Simulation summary

corundum-type Rh<sub>2</sub>O<sub>3</sub>
functional: PW91
CBM effective mass: 2.64 m_e